r2SCAN+rVV10 run on Ag1 F6 Ti1 (No. 12) finished: field gradient Vzz (Ag) = -22.0 ×10²¹ V/m², field gradient's asymmetry (Ag) = 0.07, field gradient Vzz (Ti) = -5.85 ×10²¹ V/m², field gradient's asymmetry (Ti) = 0.08, quadrupole coupling size (Ti) = 34.9 MHz, highest NQR line (Ti) = 7.48 MHz
r2SCAN run on Cs2Sb2OF10 (P2/c) finished: quadrupole coupling size (Sb) = 81.8 MHz, highest NQR line (Sb) = 23.6 MHz, field gradient Vzz (O) = 13.1 ×10²¹ V/m², field gradient's asymmetry (O) = 0.52, quadrupole coupling size (O) = 8.12 MHz, highest NQR line (O) = 2.32 MHz
r2SCAN+U run on Cr2 Cu1 Ni1 O8 (No. 12) finished: Neel temperature = 23 K, mean field temperature = 72 K, Curie Weiss temperature = -43 K, magnon bandwidth = 36 meV, fastest magnon speed = 5.7 km/s, slowest magnon speed = 1.2 km/s
r2SCAN run on Cu1 Na2 O6 Pt2 (No. 12) finished: cohesive energy with spin-orbit coupling = 4.10 eV/atom
r2SCAN run on Ni2 S1 Se1 (No. 35) finished: unscreened plasma energy of free electrons = 3.55 eV, least unscreened plasma energy over polarisations = 3.42 eV, lowest plasmon = 3.43 eV, width of clear window above plasmon = 0.00 eV, plasmonic quality −ε1/ε2 at 633 nm = 0.68, sunlight absorbed by an opaque piece = 41 %
r2SCAN run on Al1 Nb6 Sb1 (No. 200) finished: nearest neighbours (Nb–Nb) = 2.55 Å, nearest neighbours (Nb–Al) = 2.91 Å, nearest neighbours (Nb–Sb) = 2.94 Å
r2SCAN+rVV10 run on C10H10Li2O8S2 (No. 14) finished: hole mass (along b) = 2.1 m_e, hole mass (along c) = 2.7 m_e
r2SCAN run on Al5 Ca1 La4 (No. 123) finished: formation energy = -0.34 eV/atom